DFT results

* Gd8O32RhTa7 (C2): r²SCAN formation energy per atom -3.26 eV atom⁻¹
* NiZn2 (P-3m1): r²SCAN formation energy per atom -0.15 eV atom⁻¹
* Cu3NdO12Ru4 (Im-3): r²SCAN formation energy per atom -1.36 eV atom⁻¹
* AlBr6La (P4122): r²SCAN formation energy per atom -1.75 eV atom⁻¹
* zinc phosphorus trisulfide (C2/m): r2SCAN+rVV10 formation energy per atom -0.53 eV atom⁻¹
* Hf5In2B8 (C2/m): r²SCAN formation energy per atom -0.87 eV atom⁻¹
* Bi12In19RhO48 (R-3): r2SCANh formation energy per atom -1.50 eV atom⁻¹
* Br8Cl7Ga8Sb (P1): rev-vdW-DF2 formation energy per atom -0.82 eV atom⁻¹
* Ni3O12VW2 (P2/c): r²SCAN formation energy per atom -1.93 eV atom⁻¹
* Cs2O3Pb (Cmcm): HSE06 formation energy per atom -1.14 eV atom⁻¹
* Cs2Hf5N8Zn (P2/m): r²SCAN formation energy per atom -1.35 eV atom⁻¹
* ordered CuIn0.5Al0.5Te2 (I-4): HSE06 formation energy per atom -0.47 eV atom⁻¹